DFT results

Within r2SCAN+rVV10, ordered SnTe₀.₂S₀.₈ in Cc (temperature: 300) is found to have a c-axis lattice thermal conductivity at 300 K from the Boltzmann transport equation with r2SCAN of 1.70 W/(m K).
Within r2SCAN, CaAu₂O₄ in I4₁/a is found to have a calculated density of 9.09 g/cm3 and an energy of cohesion of 4.14 eV/atom.
A (303̄1) slab of Sc₂BeSi₃ in P6/mmm was studied in r2SCAN+rVV10, where its E_surf equals 1.5 J/m².
Y16O21N2 in P1 was studied in HSE06, where its calculated electronic band gap equals 3.2 eV.
Within HSE06, MgCd2Te3 in Cc is found to have a calculated electronic band gap of 2.1 eV.
Within Boltzmann equation in PET-MAD, on a structure that the potential relaxed and DFT didn't, Ag₂Sr₃Si₂Te₈ in I4̄2d (temperature: 300) is found to have a phonon ⟨Γ/ω⟩ at 300 K (MLIP, BTE) of 12.27 %.
Within r2SCAN+rVV10, Li₂BaNb₄O₈ in P2₁/m is found to have a formation energy of -2.8 eV/atom.
Zr₈Os in R3̄ (spin-restricted) was studied in r2SCAN, where its formation energy equals -0.1 eV/atom.
Within Boltzmann equation in r2SCAN+rVV10, MgAl₂Te₄ in I4̄2m is found to have a wave-like tunneling fraction of the lattice thermal conductivity at 300 K from the Boltzmann transport equation with r2SCAN of 1.00 %, a lattice thermal conductivity anisotropy κ_max/κ_min at 300 K (dispersion-corrected r2SCAN) of 2.4, a κ_lat along the lowest-conductivity axis (T = 300 K, r2SCAN+rVV10) of 4.03 W/(m K), a mean relative phonon linewidth at 300 K (dispersion-corrected r2SCAN) of 0.6 % and an orientation-averaged phonon thermal conductivity at 300 K from r²SCAN Boltzmann transport calculations of 7.66 W/(m K).
Within r2SCAN+U, SrTh4V6O24 in C2 is found to have a formation energy of -3.1 eV/atom.
Within HSE06+D3, Be3I4Br2 in Pna21 is found to have a position of the strongest IR peak (HSE06) of 423 cm-1, a HSE06 IIR of the most intense line of 1415 km/mol per formula unit, a volume-normalized sum of all IR mode intensities calculated with HSE06 of 10.70 km/mol per Å³ and a fraction of the total IR intensity in the strongest line (HSE06) of 48 %.
Within HSE06, ZnCo₂Se₄ in Fd3̄m is found to have a calculated electronic band gap of 1.1 eV.
Within r2SCAN, CdTeO₃ (cadmium tellurite) in Pbca is found to have a calculated density of 6.34 g/cm3, a signed distance to the hull of all other phases (positive above) of 54 meV atom⁻¹ and an energy of cohesion of 3.56 eV/atom. Measurements on CdTeO3 (cubic) find a density of 5.99 g/cm³.
pyrite-type platinum diantimonide in Pa3̄ was studied in r2SCAN+rVV10, where its K0 equals 123 GPa.
Within r2SCAN+rVV10, a (100) slab of Ba₂BiF₂ in I4/mmm is found to have an E_surf of 0.6 J/m².
Within a fit to the RPA's screening (on r2SCAN's bands), LaSn₆Ru₃IrTe₆ in R3 is found to have an inverse screening length μ of 1.29 Å⁻¹.
Within r2SCAN, a (0001) slab of ordered K₁.₅Na₀.₅BeF₄ in P3̄m1 is found to have an E_surf of 0.4 J/m².
Within r2SCAN, CrFeB4 in Pmmn is found to have a calculated density of 5.37 g/cm3, a signed distance to the hull of all other phases (positive above) of 133 meV atom⁻¹, an energy of cohesion of 5.64 eV/atom and a DOS(EF) of 0.26 per eV per atom.
Within PBEsol, MoBO3 in R-3c is found to have a largest atomic magnetic moment of 1.59 Bohr magnetons, a magnetization of 0.00 T and an energy by which FM order is favored over the best competing order of -80 meV per magnetic atom.
Within r2SCAN, the (0001) surface of Ca2Rh3In in P63/mmc is found to have an E_surf of 1.1 J/m².
Within r2SCAN, RbKMgCl₄ in Pnma is found to have a formation energy of -2.2 eV/atom.
Within r2SCAN, MgNi₂Sc₇ON₇H₂ in Pmmm is found to have a V/N of 10 Å³/atom.
Within r2SCAN, Gd₉Ti₆NbO₂₈ in Pm is found to have a V/N of 12 Å³/atom.
Within r2SCAN, CoPt in I4₁/amd is found to have a shear modulus of elasticity of 88 GPa and an elastic modulus of 233 GPa. Experimentally, CoPt (phase not stated) has a Young's modulus of 196.13 GPa (tempered after quenching, partly ordered).
ScSe (scandium monoselenide) in P6₃/mmc was studied in r2SCAN, where its ρ(300 K) for 8 nm × 8 nm wire from r2SCAN equals 77.3 uOhm cm.
Within r2SCAN, a (0001) slab of LiBeSc₂Ti₄N₇ in R3m is found to have an E_surf of 1.1 J/m².
InF₂ in Fm3̄m was studied in r2SCAN+rVV10, where its a-axis plasma energy ħω_p equals 3.79 eV, its b-axis plasma frequency equals 3.79 eV, its c-axis plasma energy ħω_p equals 3.79 eV and its maximum directional plasma frequency ωp,max equals 3.79 eV.
ZrTi₃N₃ in Cm was studied in linear response in PBEsol, where its EPC constant λ equals 0.39.
Within r2SCANh, Ta₃SiO₆ in R3̄ (remark: without LO-TO splitting) is found to have a highest optical phonon frequency at Γ of 830 cm-1.
A (001) slab of CsNb₃Se₃ in P2₁/m was studied in r2SCAN, where its work function equals 3.1 eV.
Within linear response in r2SCAN, NiBe₃Al₂ in P6₃/mmc is found to have an EPC constant λ of 0.25.
Within r2SCAN, Li₂Cu₄TiWTe₈ in I4̄m2 is found to have a K0 of 20 GPa.